Simulation summary

crystal, case, theory, remark, result
a-InGaZnO₄ (cooling rate 3 K/ps), "O atom (bonded to 4 In; 2.98 Å from the defect) at an O vacancy holding one H (charge -1; as H on metal; the missing O was bonded to 2 In and 1 Zn; nearest metals In at 1.8 Å, In at 1.9 Å, Zn at 2.2 Å, Ga at 3.3 Å and Zn at 3.5 Å)", HSE06 on r2SCAN geometries, "such values missed their lab check; a learned potential made the glass; it may ionize in a larger cell; metals trap two of the electrons, and in HSE06 such forms are almost never as stable as charge +1", nuclear quadrupole coupling constant C_Q of ¹⁷O 3.26 MHz
amorphous 10:1:1 indium-gallium-zinc oxide, "O atom (bonded to 2 In and 1 Ga at 1.84 to 2.12 Å), defect-free, quenched sample 5", HSE06 on r2SCAN geometries, such values missed their lab check; a learned potential made the glass, nuclear quadrupole coupling constant C_Q of ¹⁷O 5.63 MHz
amorphous gallium zinc oxide with an atomic Ga:Zn ratio of 1:2, "O atom (bonded to 2 Ga and 1 Zn; 3.20 Å from the defect) at interstitial H (charge -1; as a hydroxyl; nearest metals Zn at 2.4 Å, Zn at 2.4 Å, Zn at 2.7 Å, Zn at 2.9 Å and Ga at 3.3 Å)", DFT-r2SCAN, "such values missed their lab check; a learned potential made the glass; metals trap two of the electrons, and in HSE06 such forms are almost never as stable as charge +1; includes a lasting rearrangement of the glass", nuclear quadrupole coupling constant C_Q of ¹⁷O 5.42 MHz; quadrupolar asymmetry 0.64
amorphous gallium zinc oxide with an atomic Ga:Zn ratio of 1:1, "O atom (bonded to 4 Zn at 1.87 to 2.28 Å), defect-free, quenched sample 4", HSE06 on r2SCAN geometries, such values missed their lab check; a learned potential made the glass, nuclear quadrupole coupling constant C_Q of ¹⁷O -3.38 MHz
amorphous Ga-Zn oxide (Ga:Zn = 5:1), "O atom (bonded to 2 Ga and 1 Zn at 1.83 to 2.02 Å), defect-free, quenched sample 7", DFT-r2SCAN, such values missed their lab check; a learned potential made the glass, nuclear quadrupole coupling constant C_Q of ¹⁷O 5.30 MHz; quadrupolar asymmetry 0.57
Ga₂O₃ with an amorphous structure, "O atom (bonded to 3 Ga; 2.09 Å from the defect) at an O vacancy (charge 0; the missing O was bonded to 4 Ga; nearest metals Ga at 2.0 Å, Ga at 2.1 Å, Ga at 2.3 Å, Ga at 2.3 Å and Ga at 3.1 Å)", DFT-r2SCAN, such values missed their lab check; a learned potential made the glass, nuclear quadrupole coupling constant C_Q of ¹⁷O 5.19 MHz; quadrupolar asymmetry 0.23
amorphous indium gallium oxide with an atomic In:Ga ratio of 3:1, "O atom (bonded to 3 In and 1 Ga; 2.59 Å from the defect) at interstitial H (charge -1; as H on metal; nearest metals In at 1.8 Å, In at 2.3 Å, Ga at 2.4 Å, Ga at 2.6 Å and Ga at 2.9 Å)", HSE06 on r2SCAN geometries, such values missed their lab check; a learned potential made the glass; it may ionize in a larger cell; usually not the lowest form at this charge, nuclear quadrupole coupling constant C_Q of ¹⁷O -2.20 MHz
amorphous indium zinc oxide with an atomic In:Zn ratio of 5:1, "O atom (bonded to 2 In and 1 Zn at 1.93 to 2.10 Å), defect-free, quenched sample 6", DFT-r2SCAN, such values missed their lab check; a learned potential made the glass, nuclear quadrupole coupling constant C_Q of ¹⁷O 5.38 MHz; quadrupolar asymmetry 0.33
amorphous 2:3:1 indium-gallium-zinc oxide, "O atom (bonded to 1 In and 2 Ga; 2.68 Å from the defect) at an O vacancy (charge +2; the missing O was bonded to 1 In and 2 Ga; nearest metals In at 2.0 Å, Ga at 2.3 Å, Ga at 2.5 Å, Ga at 3.5 Å and Ga at 3.7 Å)", HSE06 on r2SCAN geometries, such values missed their lab check; a learned potential made the glass; includes a lasting rearrangement of the glass, nuclear quadrupole coupling constant C_Q of ¹⁷O 3.82 MHz
amorphous indium zinc oxide with an atomic In:Zn ratio of 1:2, "O atom (bonded to 1 In and 3 Zn; 2.95 Å from the defect) at an O vacancy (charge +2; the missing O was bonded to 1 In and 3 Zn; nearest metals Zn at 1.8 Å, In at 2.5 Å, Zn at 2.5 Å, Zn at 2.6 Å and In at 3.3 Å)", DFT-r2SCAN, "such values missed their lab check; a learned potential made the glass; includes a lasting rearrangement of the glass; the sign means little, as η is near 1", nuclear quadrupole coupling constant C_Q of ¹⁷O -1.97 MHz; quadrupolar asymmetry 0.93
amorphous In-Ga-Zn oxide (In:Ga:Zn = 3:2:1), "O atom (bonded to 3 In and 1 Ga; 3.96 Å from the defect) at an O vacancy (charge +2; the missing O was bonded to 3 In and 1 Zn; nearest metals In at 2.3 Å, In at 2.3 Å, Zn at 2.5 Å, In at 2.5 Å and Ga at 3.4 Å)", HSE06 on r2SCAN geometries, such values missed their lab check; a learned potential made the glass; includes a lasting rearrangement of the glass, nuclear quadrupole coupling constant C_Q of ¹⁷O -2.90 MHz
amorphous 5:1:6 indium-gallium-zinc oxide, "O atom (bonded to 2 In and 1 Zn at 1.91 to 2.16 Å), defect-free, quenched sample 7", HSE06 on r2SCAN geometries, such values missed their lab check; a learned potential made the glass, nuclear quadrupole coupling constant C_Q of ¹⁷O 4.39 MHz
amorphous 1:3:2 indium-gallium-zinc oxide, "O atom (bonded to 2 Ga and 1 Zn; 3.83 Å from the defect) at an O vacancy with one H 3.6 Å away (charge -1; as H on metal; the missing O was bonded to 1 Ga and 3 Zn; the metals nearest to the vacant site are Zn at 1.2 Å, Ga at 1.6 Å, Zn at 2.4 Å, Ga at 3.0 Å and Ga at 3.5 Å)", LAK on r2SCAN geometries, "such values missed their lab check; a learned potential made the glass; metals trap two of the electrons, and in HSE06 such forms are almost never as stable as charge +1", nuclear quadrupole coupling constant C_Q of ¹⁷O 4.84 MHz
amorphous In-Zn oxide (In:Zn = 2:1), "O atom (of a hydroxyl; neighbours Zn at 2.12 Å (which has 4 O), In at 2.17 Å (6 O), In at 2.30 Å (6 O); H at 0.979 Å; 0.98 Å from the defect) at interstitial H (charge -1; as a hydroxyl; nearest metals Zn at 2.5 Å, In at 2.5 Å, Zn at 2.5 Å, In at 2.9 Å and Zn at 3.1 Å)", LAK on r2SCAN geometries, "such values missed their lab check; a learned potential made the glass; it may ionize in a larger cell; metals trap two of the electrons, and in HSE06 such forms are almost never as stable as charge +1", nuclear quadrupole coupling constant C_Q of ¹⁷O -5.61 MHz; quadrupolar asymmetry 0.60
amorphous indium zinc oxide with an atomic In:Zn ratio of 1:3, "O atom (bonded to 2 In and 2 Zn at 1.97 to 2.25 Å), defect-free, quenched sample 7", HSE06 on r2SCAN geometries, such values missed their lab check; a learned potential made the glass, nuclear quadrupole coupling constant C_Q of ¹⁷O 1.70 MHz
amorphous gallium zinc oxide with an atomic Ga:Zn ratio of 2:1, "O atom (bonded to 2 Ga and 1 Zn at 1.81 to 1.91 Å), defect-free, quenched sample 7", HSE06 on r2SCAN geometries, such values missed their lab check; a learned potential made the glass, nuclear quadrupole coupling constant C_Q of ¹⁷O 5.64 MHz
amorphous 3:1:1 indium-gallium-zinc oxide, "O atom (bonded to 3 In; 2.81 Å from the defect) at an O vacancy holding two H (charge 0; as two H on metals; the missing O was bonded to 2 In and 1 Ga; nearest metals In at 1.8 Å, Ga at 2.0 Å, In at 2.9 Å, Zn at 3.1 Å and In at 3.3 Å)", DFT-r2SCAN, such values missed their lab check; a learned potential made the glass; includes a lasting rearrangement of the glass, nuclear quadrupole coupling constant C_Q of ¹⁷O 3.26 MHz; quadrupolar asymmetry 0.49
amorphous 2:1:2 indium-gallium-zinc oxide, "O atom (bonded to 3 In and 1 Zn; 2.92 Å from the defect) at an O vacancy (charge 0; the missing O was bonded to 2 In and 1 Zn; nearest metals In at 1.7 Å, In at 1.9 Å, Zn at 2.0 Å, Zn at 2.9 Å and Ga at 3.6 Å)", HSE06 on r2SCAN geometries, such values missed their lab check; a learned potential made the glass, nuclear quadrupole coupling constant C_Q of ¹⁷O -1.41 MHz
amorphous In-Ga-Zn oxide (In:Ga:Zn = 1:2:1), "O atom (bonded to 3 Ga at 1.84 to 1.98 Å), defect-free, quenched sample 5", DFT-r2SCAN, such values missed their lab check; a learned potential made the glass, nuclear quadrupole coupling constant C_Q of ¹⁷O 5.64 MHz; quadrupolar asymmetry 0.45
amorphous indium gallium oxide with an atomic In:Ga ratio of 1:1, "O atom (bonded to 1 In and 2 Ga; 3.11 Å from the defect) at an O vacancy holding two H (charge 0; as two H on metals; the missing O was bonded to 3 Ga; nearest metals Ga at 1.6 Å, Ga at 2.1 Å, Ga at 2.4 Å, In at 3.3 Å and Ga at 3.4 Å)", LAK on r2SCAN geometries, such values missed their lab check; a learned potential made the glass; includes a lasting rearrangement of the glass, nuclear quadrupole coupling constant C_Q of ¹⁷O 5.36 MHz
amorphous 2:1:3 indium-gallium-zinc oxide, "O atom (bonded to 2 In, 1 Ga and 1 Zn at 1.87 to 2.43 Å), defect-free, quenched sample 6", DFT-r2SCAN, such values missed their lab check; a learned potential made the glass, nuclear quadrupole coupling constant C_Q of ¹⁷O -3.27 MHz; quadrupolar asymmetry 0.84
amorphous In-Ga-Zn oxide (In:Ga:Zn = 1:4:1), "O atom (neighbours Ga at 1.87 Å (which has 3 O), Zn at 2.08 Å (4 O), In at 2.17 Å (5 O), Ga at 2.29 Å (5 O); 2.87 Å from the defect) at an O vacancy holding two H (charge 0; as two H on metals; the missing O was bonded to 3 Ga; nearest metals Ga at 2.1 Å, Ga at 2.3 Å, Ga at 2.9 Å, Zn at 3.0 Å and Ga at 3.2 Å)", LAK on r2SCAN geometries, such values missed their lab check; a learned potential made the glass; includes a lasting rearrangement of the glass, nuclear quadrupole coupling constant C_Q of ¹⁷O 2.67 MHz; quadrupolar asymmetry 0.51
amorphous 2:1:1 indium-gallium-zinc oxide, "O atom (bonded to 1 In and 2 Ga; to 2 In and 2 Ga without the defect; 2.29 Å from the defect) at interstitial H (charge -1; as a hydroxyl; nearest metals In at 2.4 Å, Ga at 2.5 Å, In at 2.8 Å, In at 2.8 Å and In at 3.2 Å)", DFT-r2SCAN, "such values missed their lab check; a learned potential made the glass; it may ionize in a larger cell; metals trap two of the electrons, and in HSE06 such forms are almost never as stable as charge +1; includes a lasting rearrangement of the glass; the sign means little, as η is near 1", nuclear quadrupole coupling constant C_Q of ¹⁷O -3.46 MHz; quadrupolar asymmetry 0.91
amorphous indium gallium oxide with an atomic In:Ga ratio of 1:5, "O atom (bonded to 1 In and 2 Ga; 3.13 Å from the defect) at interstitial H (charge -1; as a hydroxyl; nearest metals Ga at 2.5 Å, In at 2.7 Å, Ga at 2.7 Å, Ga at 2.9 Å and Ga at 2.9 Å)", LAK on r2SCAN geometries, "such values missed their lab check; a learned potential made the glass; metals trap two of the electrons, and in HSE06 such forms are almost never as stable as charge +1", nuclear quadrupole coupling constant C_Q of ¹⁷O 4.81 MHz
amorphous 1:3:6 indium-gallium-zinc oxide, "O atom (bonded to 1 In and 2 Zn at 1.92 to 2.02 Å), defect-free, quenched sample 7", HSE06 on r2SCAN geometries, such values missed their lab check; a learned potential made the glass, nuclear quadrupole coupling constant C_Q of ¹⁷O 5.79 MHz
amorphous In-Ga-Zn oxide (In:Ga:Zn = 1:1:2), "O atom (bonded to 1 Ga and 2 Zn at 1.82 to 1.97 Å), defect-free, quenched sample 8", HSE06 on r2SCAN geometries, "such values missed their lab check; a learned potential made the glass; the sign means little, as η is near 1", nuclear quadrupole coupling constant C_Q of ¹⁷O 4.61 MHz
amorphous indium gallium oxide with an atomic In:Ga ratio of 2:1, "O atom (bonded to 3 In and 1 Ga; 2.75 Å from the defect) at interstitial H (charge -1; as H on metal; nearest metals Ga at 1.8 Å, In at 1.9 Å, Ga at 2.5 Å, Ga at 2.9 Å and Ga at 3.1 Å)", DFT-r2SCAN, such values missed their lab check; a learned potential made the glass; usually not the lowest form at this charge, nuclear quadrupole coupling constant C_Q of ¹⁷O 1.85 MHz; quadrupolar asymmetry 0.83
amorphous In-Zn oxide (In:Zn = 1:1), "O atom (bonded to 4 In; 3.13 Å from the defect) at an O vacancy (charge 0; the missing O was bonded to 3 In; nearest metals In at 2.0 Å, In at 2.3 Å, In at 2.6 Å, Zn at 3.2 Å and Zn at 3.3 Å)", DFT-r2SCAN, such values missed their lab check; a learned potential made the glass; it may ionize in a larger cell, nuclear quadrupole coupling constant C_Q of ¹⁷O -2.74 MHz; quadrupolar asymmetry 0.85
amorphous In-Ga oxide (In:Ga = 1:2), "O atom (bonded to 2 In and 1 Ga; to 2 In and 2 Ga without the defect; 2.48 Å from the defect) at an O vacancy holding two H (charge +2; as one H on metal and a hydroxyl; the missing O was bonded to 2 Ga; nearest metals Ga at 1.8 Å, Ga at 2.0 Å, Ga at 2.7 Å, In at 3.3 Å and In at 3.5 Å)", DFT-r2SCAN, such values missed their lab check; a learned potential made the glass, nuclear quadrupole coupling constant C_Q of ¹⁷O -3.48 MHz; quadrupolar asymmetry 0.77
amorphous gallium zinc oxide with an atomic Ga:Zn ratio of 1:5, "O atom (bonded to 4 Zn; 2.85 Å from the defect) at an O vacancy holding one H (charge +1; as H on metal; the missing O was bonded to 5 Zn; nearest metals Zn at 2.1 Å, Zn at 2.1 Å, Zn at 2.4 Å, Zn at 2.4 Å and Zn at 2.8 Å)", LAK on r2SCAN geometries, "such values missed their lab check; a learned potential made the glass; the sign means little, as η is near 1", nuclear quadrupole coupling constant C_Q of ¹⁷O -2.66 MHz
amorphous 3:1:2 indium-gallium-zinc oxide, "O atom (neighbours Zn at 2.04 Å (which has 5 O), In at 2.10 Å (5 O), In at 2.18 Å (5 O), In at 2.28 Å (5 O); 2.36 Å from the defect) at an O vacancy (charge +2; the missing O was bonded to 4 In; nearest metals In at 2.3 Å, In at 2.4 Å, In at 2.5 Å, In at 2.6 Å and Ga at 3.5 Å)", DFT-r2SCAN, such values missed their lab check; a learned potential made the glass, nuclear quadrupole coupling constant C_Q of ¹⁷O 3.89 MHz; quadrupolar asymmetry 0.53
amorphous 4:1:1 indium-gallium-zinc oxide, "O atom (bonded to 2 In and 1 Ga; 3.69 Å from the defect) at interstitial H (charge -1; as a hydroxyl; nearest metals Zn at 2.5 Å, In at 2.5 Å, In at 2.7 Å, In at 2.8 Å and In at 3.0 Å)", DFT-r2SCAN, "such values missed their lab check; a learned potential made the glass; metals trap two of the electrons, and in HSE06 such forms are almost never as stable as charge +1; includes a lasting rearrangement of the glass", nuclear quadrupole coupling constant C_Q of ¹⁷O 3.12 MHz; quadrupolar asymmetry 0.45